Calculated properties

formula  space group  functional  G-modulus [GPa]  Young modulus [GPa]
tetragonal ScWO4Cl  P4/nmm  r²SCAN  20  53
Zn3IO5F3  Cmmm  r2SCAN+rVV10  53  142
tetragonal Ba2Y2Sc6In4O3  I4/mmm  r²SCAN  35  86
alpha-ThSi2-type lanthanum disilicide  -  r²SCAN  42  108